DFT results

ZrRhCoAl in #216 | PET-OMat-S (machine-learned potential) (remark: not the ground state) | bulk modulus B$_0$: 164 GPa
Pt$_5$Cu in #65 | EAM (force field) | bulk modulus B$_0$: 275 GPa
GaSiIO$_6$ in #149 | PBEsol | bulk modulus B$_0$: 219 GPa
KLaIn$_2$Br$_6$ in #146 | HSE06 | bulk modulus B$_0$: 11 GPa
KCa$_2$TaO$_5$ in #71 | PBEsol | bulk modulus B$_0$: 118 GPa
TiRh$_2$In in #123 | PET-MAD-S 1.6 (machine-learned potential) (remark: doubtful: it relaxed to a cell whose proportions differ from the given one's by over 8%) | bulk modulus B$_0$: 165 GPa
Hf6NiPt in Pm-3 | PBEsol | bulk modulus B$_0$: 142 GPa
Hg$_4$MnSe$_2$Te$_3$ in #44 | PBEsol (remark: not the ground state) | bulk modulus B$_0$: 46 GPa
RbBeAs in P-6m2 | MACE-MPA-0 (machine-learned potential) | bulk modulus B$_0$: 43 GPa
Ga$_4$AlAs$_2$Bi$_3$ in #44 | PBEsol | bulk modulus B$_0$: 50 GPa
Zn$_2$SnSiN$_4$ in #6 | PBEsol | bulk modulus B$_0$: 140 GPa
Mg$_2$ZrTiN$_4$ in #10 | PBEsol | bulk modulus B$_0$: 198 GPa
In$_2$Ga$_2$AlP$_5$ in #44 | PBEsol | bulk modulus B$_0$: 77 GPa
CaCu$_2$Al in #166 | PET-OMAD-S (machine-learned potential) | bulk modulus B$_0$: 55 GPa
VTi$_2$Se$_6$ in #148 | rVV10 | bulk modulus B$_0$: 41 GPa
TlZrS$_2$Cl in #11 | HISS | bulk modulus B$_0$: 31 GPa